Computed values

compound; space group; system; method; remark; result
TiSi2 (titanium disilicide); Cmcm, no. 63; antisite mixing between the sublattices, long-range order parameter S = 0.91, with 1 fully ordered and 0 fully disordered, static lattice, directionally averaged; r²SCAN + Kubo-Greenwood on PBEsol geometries; not checked against measurements; residual resistivity 133 μΩ cm
Al3Nb (niobium trialuminide); I4/mmm, no. 139; antisite mixing between the sublattices, D022 phase, LRO parameter η = 0.00, with 1 fully ordered and 0 fully disordered, no thermal vibrations, isotropic average; LDA + Kubo-Greenwood on PBEsol geometries; "not checked against measurements; a cell changed shape, which a film might not allow"; residual resistivity 127 μΩ cm
ScAl; Pm-3m, no. 221; randomly distributed substitutional Sc on Al sites, mean over directions with stationary atoms, defect-to-lattice-site ratio 6.1:100, or 12% of the aluminum positions; r²SCAN + Kubo-Greenwood on PBEsol geometries; "not checked against measurements; run without spin, though such a defect may be magnetic"; "residual resistivity 125 μΩ cm; residual resistivity per defect concentration 20 μΩ cm per % of sites"
WC (tungsten monocarbide); P-6m2, no. 187; vacancies created by randomly removing W atoms, mean over directions with stationary atoms, defect-to-lattice-site ratio 11.8:100, or 24% of the tungsten positions; LDA + Kubo-Greenwood on PBEsol geometries; "not checked against measurements; some light atoms bonded to each other; not fully relaxed"; "residual resistivity 272 μΩ cm; residual resistivity per defect concentration 23 μΩ cm per % of sites"
TaSi2 (tantalum disilicide); P6222, no. 180; randomly distributed substitutional Si on Ta sites, mean over directions with stationary atoms, defect-to-lattice-site ratio 3.2:100, or 10% of the tantalum positions; LDA + Kubo-Greenwood on PBEsol geometries; "not checked against measurements; many defects may have changed form on relaxing"; "residual resistivity 146 μΩ cm; residual resistivity per defect concentration 46 μΩ cm per % of sites"
RuSi (ruthenium monosilicide); Pm-3m, no. 221; vacancies created by randomly removing Ru atoms, mean over directions with stationary atoms, defect-to-lattice-site ratio 11.8:100, or 24% of the ruthenium positions; PBEsol + Kubo-Greenwood; "not checked against measurements; over 15% unsure, as the sampled cells differ"; "residual resistivity 106 μΩ cm; residual resistivity per defect concentration 9.0 μΩ cm per % of sites"
Al3Sc (scandium trialuminide); Pm-3m, no. 221; randomly located nitrogen interstitial defects (N_i), c = 5.8/100 per lattice site, no phonons, direction-averaged; PBEsol + Kubo-Greenwood; not checked against measurements; "residual resistivity 73.4 μΩ cm; residual resistivity per defect concentration 13 μΩ cm per % of sites"
HfSi (hafnium monosilicide); Pnma, no. 62; randomly distributed substitutional Hf on Si sites, mean over directions with stationary atoms, defect-to-lattice-site ratio 6.2:100, or 12% of the silicon positions; LDA + Kubo-Greenwood on PBEsol geometries; "not checked against measurements; spin-orbit coupling, which is left out, would probably raise it"; "residual resistivity 168 μΩ cm; residual resistivity per defect concentration 27 μΩ cm per % of sites"
RuAl; Pm-3m; randomly placed Cu atoms on Ru sites, 11.8 per 100 lattice sites, or 24% of the Ru sites, atoms at rest, averaged over directions; PBEsol + Kubo-Greenwood; not checked against measurements; "residual resistivity 56.4 μΩ cm; residual resistivity per defect concentration 4.8 μΩ cm per % of sites"
IrSi (iridium monosilicide); Pnma, no. 62; randomly located oxygen interstitial defects (O_i), c = 12.0/100 per lattice site, no phonons, direction-averaged; LDA + Kubo-Greenwood on PBEsol geometries; "not checked against measurements; the true value may be far higher, owing to localization; part may come from the host's own distortion; a cell changed shape, which a film might not allow"; "residual resistivity 417 μΩ cm; residual resistivity per defect concentration 35 μΩ cm per % of sites"
Al2Lu; Fd-3m, no. 227; vacancies created by randomly removing Al atoms, mean over directions with stationary atoms, defect-to-lattice-site ratio 5.9:100, or 9% of the aluminum positions; LDA + Kubo-Greenwood on PBEsol geometries; not checked against measurements; "residual resistivity 84.1 μΩ cm; residual resistivity per defect concentration 14 μΩ cm per % of sites"
TaC (tantalum monocarbide); Fm-3m, no. 225; randomly distributed substitutional O on C sites, mean over directions with stationary atoms, defect-to-lattice-site ratio 12.0:100, or 24% of the carbon positions; LDA + Kubo-Greenwood on PBEsol geometries; not checked against measurements; "residual resistivity 80.7 μΩ cm; residual resistivity per defect concentration 6.7 μΩ cm per % of sites"